Simulation summary

Co adatom formation via Co(CH3N(CH3)CH2CHN(CH3)CH3)* → Co* + CH3N(CH3)CH2CHN(CH3)CH3* on the Si-terminated (111) face of CoSi2
functional: optB88-vdW//rev-vdW-DF2
remark: the same calculation in rev-vdW-DF2 missed its lab check
forward activation barrier from the adsorbed reactant: 0.86 eV

CH2NH(ads) → CHNH(ads) + H(ads) on the Ru(0001) surface
functional: optB88-vdW//rev-vdW-DF2
remark: the same calculation in rev-vdW-DF2 missed its lab check
forward activation barrier from the adsorbed reactant: 0.22 eV
E_TS relative to the gas-phase reactant: -1.64 eV

bond scission of adsorbed Ti(C2H4)Cl3 that gives TiCl3* and C2H4* on the Al-terminated (110) surface of Al3Ti
functional: RPBE//rev-vdW-DF2
forward activation barrier from the adsorbed reactant: 0.52 eV

the reaction Ir(CH3C(O)CC(CH3)O)(CO)2* → Ir(CO)2* + CH3C(O)CC(CH3)O* on Ir(111)
functional: optB88-vdW//rev-vdW-DF2
remark: the same calculation in rev-vdW-DF2 missed its lab check
forward activation barrier from the adsorbed reactant: 0.34 eV